Calculated properties

According to PBE, the (1 1 0) surface of β-magnesium pyrophosphate (No. 12) (10.0 Å thin film) (remark: doubtful: it includes the strain energy of another functional's geometry) has a surface energy of 0.39 J/m².

According to PBE, the (11-20) surface of C₄GeSi₃Sn₂ (No. 156) (6.9 Å thin film) has a surface energy of 1.09 J/m².

According to PBE, the (1 1 0) surface of antifluorite rubidium selenide (No. 225) (5.7 Å thin film) has a surface energy of 0.19 J/m².

According to PET-OMat-S (machine-learned potential), the (0 0 1) surface of AlAs₃Sc₂ (No. 71) (17.2 Å thin film) has a surface energy of 1.05 J/m².

According to MACE-MPA-0 (machine-learned potential), the (10-10) surface of Cu₂GaInO₄ (No. 164) (5.4 Å thin film) has a surface energy of 0.55 J/m².

According to PBE, the (0 1 0) surface of alpha-zirconium monosilicide (No. 62) (3.8 Å thin film) (remark: doubtful: it includes the strain energy of another functional's geometry) has a surface energy of 1.89 J/m².

According to MS2, the (0 0 1) surface of Si₄TiV (No. 13) (8.7 Å thin film) (remark: doubtful: it includes the strain energy of another functional's geometry) has a surface energy of 2.06 J/m².

According to PBE, the (100) surface of Ga3As2Bi (I-4m2) (8.5 Å film) has a surface energy of 0.41 J/m².

According to MS2, the (110) surface of zinc-blende GaAs (F-43m) (16.3 Å film) (remark: doubtful: it includes the strain energy of another functional's geometry) has a surface energy of 0.70 J/m². Measurements on it find a surface energy of 0.86 J/m² (zinc-blende, (110) face).

According to revPBE, the (001) surface of CoNiSi2 (P21) (8.9 Å film) (remark: doubtful: it includes the strain energy of another functional's geometry) has a surface energy of 1.27 J/m².

According to PW91, the (1 0 0) surface of rutile titanium dioxide (No. 136) (6.9 Å thin film) (remark: doubtful: it includes the strain energy of another functional's geometry) has a surface energy of 0.74 J/m². Measurements on TiO2 (rutile, P42/mnm) find a mean surface energy of 2.2 J/m² (calorimetry).

According to revPBE, the (010) surface of FeNiB2 (Pmn21) (15.3 Å film) (remark: doubtful: it includes the strain energy of another functional's geometry) has a surface energy of 2.42 J/m².